Simulation summary

Ti8Zn [I4/mmm] / DFT (r2SCAN) / logarithmic derivative of the magnetic moment with respect to volume: 7.36 / bulk modulus B: 99.3 GPa
FeNb₄Ni [#124] / DFT (r2SCAN) / logarithmic derivative of the magnetic moment with respect to volume: 3.29 / bulk modulus B: 188 GPa
CuFePd₃ [#63] / DFT (r2SCAN) / logarithmic derivative of the magnetic moment with respect to volume: 0.15 / bulk modulus B: 178 GPa
Fe₃HfZr₂ [#123] / DFT (r2SCAN) / logarithmic derivative of the magnetic moment with respect to volume: 3.96 / bulk modulus B: 131 GPa